formula  symmetry  case  functional  remark  result
Ni₄InSn₆ intermetallic  I4̄2m, no. 121  (001) face, thickness t = 4.7 Å  PBEsol  -  surface energy 0.93 J m-2
clinopyroxene MgGeO₃  C2/c, no. 15  substitutional S on the O site (S_O) (site 2 of 3), 1 out of 24  LDA  doubtful: it includes the strain energy of another functional's geometry  substitution energy 3.89 eV
Rb2NaBi  Cmcm  -  LDA  -  theoretical VBM–CBM gap 0.00 eV
lanthanum copper cobalt phosphide (LaCuCoP₂)  I4̄m2, no. 119  (100) face, thickness t = 5.9 Å  HSE06  -  theoretical VBM–CBM gap 0.00 eV
Sr₈ZnAg intermetallic  Cmmm, no. 65  -  HSE06  -  mean density of states in a window of roughly ±0.4 eV centred on EF 0.928 states/eV per atom; GH 8.25 GPa; modulus of elasticity (Hill average) 20.82 GPa; Poisson's ratio (Voigt–Reuss–Hill average) 0.262; longitudinal wave velocity of the polycrystalline aggregate 2.848 km/s; vt (polycrystal) 1.616 km/s
SrYAgSTe₂  Cmcm, no. 63  (010) face, thickness t = 14.3 Å  HSE06  -  average nearest-neighbor distance ⟨dNN⟩ 2.747 Å; geometric slab thickness excluding atomic radii 12.59 Å; closest atom–atom distance 2.608 Å
Zr₅S₂Se₈  P1̄, no. 2  substitutional Sb on the S site (Sb_S), 1 out of 4  LDA  doubtful: it includes the strain energy of another functional's geometry  substitution energy 2.80 eV
c-BAs  -  substitutional Co on the B site (Co_B), 1 out of 27  DD-r2SCANH  doubtful: the run may have ended in a false, metastable or unconverged electronic or spin state  theoretical occupied-unoccupied gap 0.000 eV; net magnetic moment of the simulation cell (spin only) 0.250 Bohr magnetons; maximum spin magnetic moment on a single atom 0.480 Bohr magnetons